Simulation summary

Crystal & Symmetry & Functional & Volume [Å³ per atom] \\
\hline
stannite Ag2ZnSnS4 & - & LDA & 21.9 \\
PdNi2Zn3 & P4/mmm & AM05 & 12.0 \\